When AgAuSb2Te2 (Cm) is calculated with hybrid DFT (HSE06) (remark: doubtful: it relaxed to a cell whose proportions differ from the given one's by over 8%), the density of electronic states g(E) within roughly 0.4 eV on either side of the Fermi level is 0.164 states/eV per atom and the excess enthalpy over a mechanical mixture of C2/m AgSbTe and C2/m AuSbTe is 10.66 meV atom⁻¹.
We ran vdW-DF3-opt1 on a Te(As) center in SbAs₂Se₆ (No. 15) (1 in 8) and found that its density of electronic states g(E) within roughly 0.4 eV on either side of the Fermi level is 0.287 states/eV per atom.